Simulation summary

When tetragonal CrIr2Ni9 [No. 123] (in the CrFe2Ni9 lattice) is calculated with DFT (PBEsol), the density of states within about 0.4 eV of the Fermi energy is 1.507 states/eV per atom, the spin polarization near the Fermi level is 12.16 %, the Hill-averaged shear modulus GH is 134.2 GPa, the VRH Young's modulus is 352.7 GPa, the C11 is 431.3 GPa and the C12 is 268.3 GPa.

We ran DFT (PBEsol) on tetragonal Ta6VCrMn8 [No. 139] and found that its density of states within about 0.4 eV of the Fermi energy is 0.683 states/eV per atom, its Hill-averaged shear modulus GH is 109.5 GPa, its VRH Young's modulus is 288.1 GPa, its C11 is 397.0 GPa, its C12 is 230.1 GPa and its C13 is 149.4 GPa.